First-principles data

wurtzite AlN, scandium–carbon defect pair (Sc$_\text{Al}$–C$_\text{N}$), defect charge of +3 / DFT-r2SCAN (remark: such values missed their lab check; an unsure alignment) / N 1s binding energy shift from the defect-free crystal in the initial-state approximation, for one atom 3.4 Å from the defect centre (lower value of 2 site types at this distance): 1.17 eV / N 1s BE shift vs. defect-free bulk in the initial-state approximation (single atom 3.4 Å from the defect centre, higher-valued of 2 environments at this distance): 1.66 eV / N 1s binding energy shift relative to defect-free bulk in the initial-state approximation (single atom 3.5 Å from the defect centre): 1.09 eV / N 1s binding energy shift relative to defect-free bulk in the initial-state approximation (single atom 4.8 Å from the defect centre): 2.04 eV